Simulation summary

The reaction Mo(C6H6)2 → C12H11Mo* + H* (by C-H scission, on the surface's metal atoms) at a full inhibitor layer of bis(dimethylamino)dimethylsilane (bound by SiMe2(NMe2)2 → SiC4H12N* + C2H6N*; 1.1 per nm²), less one molecule per cell, on bare TiN(100) (1.78 nm² cell) was studied in r2SCAN+rVV10 (remark: its electronic state is in doubt), where its Bader charge of the reacting Ti atom at the transition state equals 1.85 e, its Bader charge of the reacting C atom at the transition state equals -0.30 e and its Bader charge of the reacting H atom at the transition state equals -0.24 e.